Calculated properties

DFT-r2SCAN run on amorphous Ga-Zn-O with Ga:Zn = 1:1, O atom (bonded to 2 Ga and 1 Zn; 2.78 Å from the defect) at an O vacancy holding one H (charge -1; as H on metal; the missing O was bonded to 1 Ga and 3 Zn; nearest metals Ga at 1.8 Å, Zn at 2.6 Å, Zn at 2.6 Å, Zn at 2.7 Å and Ga at 2.8 Å) (remark: not checked against measurements; a learned potential made the glass; metals trap two of the electrons; includes a lasting rearrangement of the glass; without the cell's charged background, about 0.2 eV higher per unit of positive charge; with the core hole its sign may differ) finished: initial-state O 1s binding energy relative to the average for oxygen in the defect-free film = 0.17 eV, initial-state O 1s core-level shift (CLS) from the same atom's binding energy in the pristine structure = 0.18 eV
DFT-r2SCAN run on amorphous In-Ga-O with In:Ga = 2:1, O atom (bonded to 4 In; 3.85 Å from the defect) at interstitial H (charge +1; as a hydroxyl; nearest metals Ga at 2.4 Å, In at 2.6 Å, Ga at 2.8 Å, Ga at 2.9 Å and In at 3.0 Å) (remark: not checked against measurements; a learned potential made the glass; without the cell's charged background, about 0.2 eV higher per unit of positive charge; with the core hole its sign may differ) finished: initial-state O 1s binding energy relative to the average for oxygen in the defect-free film = -0.02 eV, initial-state O 1s core-level shift (CLS) from the same atom's binding energy in the pristine structure = 0.06 eV